We ran r²SCAN on the Se 3d core level of FePd2Se2 in Ibam (reference: 2H-NbSe2, in space group 194) and found that its core-level binding energy referenced to the Fermi level is 54.42 eV, its shift in binding energy is 1.32 eV, its initial-state contribution to the binding energy shift is 1.53 eV and its screening contribution to the core-level shift is -0.22 eV. When the B 1s XPS peak of Dy3Ni13B2 in P6/mmm (reference: ZrB2, in space group 191) is calculated with r²SCAN, the core-level binding energy referenced to the Fermi level is 187.42 eV, the shift in binding energy is -0.48 eV, the initial-state contribution to the binding energy shift is -0.05 eV and the screening contribution to the core-level shift is -0.43 eV. We ran r²SCAN on the O 1s XPS peak of Bi3Ru3O11 in Pn-3 (reference: IrO2, in space group 136) and found that its core-level binding energy referenced to the Fermi level is 528.97 eV, its shift in binding energy is -1.03 eV, its initial-state contribution to the binding energy shift is -1.10 eV and its screening contribution to the core-level shift is 0.07 eV. We ran r²SCAN on the Si 2p core level of YIrSi in Pnma (reference: silicon, in space group 227) and found that its core-level binding energy referenced to the Fermi level is 98.84 eV, its shift in binding energy is 0.05 eV, its initial-state contribution to the binding energy shift is 0.35 eV and its screening contribution to the core-level shift is -0.30 eV. We ran r²SCAN on the C 1s XPS peak of alpha-YC2 (reference: graphite, in space group 194) and found that its core-level binding energy referenced to the Fermi level is 282.92 eV, its shift in binding energy is -1.48 eV, its initial-state contribution to the binding energy shift is -0.40 eV and its screening contribution to the core-level shift is -1.08 eV. We ran r²SCAN on the Ru 3d core level of SrRuO3 in I4/mcm (reference: ruthenium, in space group 194) and found that its core-level binding energy referenced to the Fermi level is 281.01 eV, its shift in binding energy is 1.01 eV, its initial-state contribution to the binding energy shift is 1.40 eV and its screening contribution to the core-level shift is -0.39 eV. When the Ru 3d5/2 XPS peak of Sc2RuIn in P4/mmm is calculated with HSE06, the core-level binding energy referenced to the Fermi level is 277.76 eV. When the Cr 2p XPS peak of gamma2-Cr5Al8 (reference: chromium, in space group 229) is calculated with r²SCAN, the core-level binding energy referenced to the Fermi level is 573.54 eV, the shift in binding energy is -0.72 eV, the initial-state contribution to the binding energy shift is -0.89 eV and the screening contribution to the core-level shift is 0.17 eV. When the Ba 3d core level of BaZn2 in C2/c (reference: barium, in space group 229) is calculated with r²SCAN, the core-level binding energy referenced to the Fermi level is 779.67 eV, the shift in binding energy is -0.83 eV, the initial-state contribution to the binding energy shift is -0.95 eV and the screening contribution to the core-level shift is 0.12 eV. We ran HSE06 on the Al 2p3/2 XPS peak of MoAl5 in P6322 and found that its core-level binding energy referenced to the Fermi level is 72.75 eV. We ran r²SCAN on the Ca 2p core level of CaMnBi2 in P4/nmm (reference: calcium, in space group 225) and found that its core-level binding energy referenced to the Fermi level is 346.00 eV, its shift in binding energy is -0.20 eV, its initial-state contribution to the binding energy shift is -0.43 eV and its screening contribution to the core-level shift is 0.23 eV. We ran HSE06 on the Pt 4f7/2 XPS peak of PtGe2 in Pnnm and found that its core-level binding energy referenced to the Fermi level is 70.98 eV. We ran r²SCAN on the S 2p XPS peak of Zr2AsPS2 in Imm2 (reference: 2H-TaS2, in space group 194) and found that its core-level binding energy referenced to the Fermi level is 161.03 eV, its shift in binding energy is 0.22 eV, its initial-state contribution to the binding energy shift is 0.04 eV and its screening contribution to the core-level shift is 0.17 eV. When the Bi 4f XPS peak of ZrBi in Cmcm (reference: bismuth, in space group 166) is calculated with r²SCAN, the core-level binding energy referenced to the Fermi level is 156.37 eV, the shift in binding energy is -0.63 eV, the initial-state contribution to the binding energy shift is -0.52 eV and the screening contribution to the core-level shift is -0.11 eV. When the Cu 2p core level of TiCu2P in I41/amd (reference: copper, in space group 225) is calculated with r²SCAN, the core-level binding energy referenced to the Fermi level is 933.20 eV, the shift in binding energy is 0.50 eV, the initial-state contribution to the binding energy shift is 0.51 eV and the screening contribution to the core-level shift is -0.01 eV. When the Nb 3d5/2 XPS peak of NbGe2 in P6222 is calculated with HSE06, the core-level binding energy referenced to the Fermi level is 202.03 eV. We ran r²SCAN on the C 1s core level of Ti8CN7 in Fm-3m (reference: graphite, in space group 194) and found that its core-level binding energy referenced to the Fermi level is 282.06 eV, its shift in binding energy is -2.34 eV, its initial-state contribution to the binding energy shift is -1.09 eV and its screening contribution to the core-level shift is -1.25 eV. We ran r²SCAN on the Ni 2p XPS peak of gamma′-Ni3Al in Pm-3m (reference: NiAl, in space group 221) and found that its core-level binding energy referenced to the Fermi level is 852.34 eV, its shift in binding energy is -0.46 eV, its initial-state contribution to the binding energy shift is -0.13 eV and its screening contribution to the core-level shift is -0.33 eV. We ran r²SCAN on the Ti 2p XPS peak of TiAu4 in I4/m (reference: titanium, in space group 194) and found that its core-level binding energy referenced to the Fermi level is 453.80 eV, its shift in binding energy is 0.00 eV, its initial-state contribution to the binding energy shift is 1.24 eV and its screening contribution to the core-level shift is -1.24 eV. When the Te 3d5/2 XPS peak of MnP-type ZrTe in Pnma is calculated with HSE06, the core-level binding energy referenced to the Fermi level is 570.45 eV. We ran HSE06 on the Rh 3d5/2 XPS peak of SrRhGe3 in I4mm and found that its core-level binding energy referenced to the Fermi level is 305.15 eV. When the Te 3d XPS peak of V3Te4 in C2/m (reference: NiTe2, in space group 164) is calculated with r²SCAN, the core-level binding energy referenced to the Fermi level is 572.30 eV, the shift in binding energy is -0.32 eV, the initial-state contribution to the binding energy shift is -0.81 eV and the screening contribution to the core-level shift is 0.48 eV. We ran r²SCAN on the Co 2p XPS peak of orthorhombic Co2Si (reference: CoTe2, in space group 164) and found that its core-level binding energy referenced to the Fermi level is 778.15 eV, its shift in binding energy is 0.09 eV, its initial-state contribution to the binding energy shift is 0.29 eV and its screening contribution to the core-level shift is -0.20 eV. When the In 3d core level of InBi in P4/nmm (reference: indium, in space group 139) is calculated with r²SCAN, the core-level binding energy referenced to the Fermi level is 443.84 eV, the shift in binding energy is -0.06 eV, the initial-state contribution to the binding energy shift is -0.15 eV and the screening contribution to the core-level shift is 0.09 eV. When the Ir 4f7/2 XPS peak of Ir2P in Fm-3m is calculated with HSE06, the core-level binding energy referenced to the Fermi level is 59.77 eV. When the C 1s XPS peak of W2C in P-31m (reference: graphite, in space group 194) is calculated with r²SCAN, the core-level binding energy referenced to the Fermi level is 283.57 eV, the shift in binding energy is -0.83 eV, the initial-state contribution to the binding energy shift is 0.25 eV and the screening contribution to the core-level shift is -1.08 eV. We ran r²SCAN on the Au 4f XPS peak of gamma2-AuZn3 (reference: gold, in space group 225) and found that its core-level binding energy referenced to the Fermi level is 85.18 eV, its shift in binding energy is 1.18 eV, its initial-state contribution to the binding energy shift is 1.24 eV and its screening contribution to the core-level shift is -0.06 eV. When the B 1s core level of Ca3Co7B2 in R-3m (reference: ZrB2, in space group 191) is calculated with r²SCAN, the core-level binding energy referenced to the Fermi level is 187.08 eV, the shift in binding energy is -0.82 eV, the initial-state contribution to the binding energy shift is -0.43 eV and the screening contribution to the core-level shift is -0.40 eV. When the Y 3d XPS peak of Y4C7 in P21/c (reference: yttrium, in space group 194) is calculated with r²SCAN, the core-level binding energy referenced to the Fermi level is 155.84 eV, the shift in binding energy is 0.04 eV, the initial-state contribution to the binding energy shift is -0.89 eV and the screening contribution to the core-level shift is 0.93 eV. We ran r²SCAN on the Ti 2p XPS peak of Ti3Cu4 in I4/mmm (reference: titanium, in space group 194) and found that its core-level binding energy referenced to the Fermi level is 453.92 eV, its shift in binding energy is 0.12 eV, its initial-state contribution to the binding energy shift is 0.06 eV and its screening contribution to the core-level shift is 0.06 eV. When the Ta 4f XPS peak of TiTaC2 in P4/mmm (reference: tantalum, in space group 229) is calculated with r²SCAN, the core-level binding energy referenced to the Fermi level is 23.32 eV, the shift in binding energy is 1.72 eV, the initial-state contribution to the binding energy shift is 1.46 eV and the screening contribution to the core-level shift is 0.26 eV. When the N 1s XPS peak of TaN in P-62m is calculated with HSE06, the core-level binding energy referenced to the Fermi level is 397.75 eV.